Computed values

With r2SCAN, we obtain for nitrogen-site boron (B_{N}) in InAl7N8 (#8) (alloy with ordered site occupancy, 2a crystallographic site with 4 adjacent aluminum atoms, 1.94 Å away on average) a Bader charge of the B atom (defect charge +6) of 2.25 e.

With r2SCAN, we obtain for the boron interstitial (B_{i}) in monoclinic zirconia (#14) a Bader charge of the B atom (defect charge -1) of 0.15 e and a Bader charge of the B atom (defect charge -3) of -0.68 e.

Calculations on the boron interstitial (B_{i}) in C-type dysprosium oxide with r2SCAN (remark: this charge state isn't settled) yield a Bader charge of the B atom (defect charge -2) of -0.59 e.

With r2SCAN+rVV10, we obtain for a neutral B atom on Ga's site in H-passivated GaN(000-1) (H-covered to 0.75 monolayer, 1.05 nm² periodic surface cell) a Bader charge of the B atom (in the second atomic layer) of 2.24 e, a Bader charge of the B atom (in the fourth atomic layer) of 2.20 e and a Bader charge of the B atom (in the sixth atomic layer) of 2.19 e.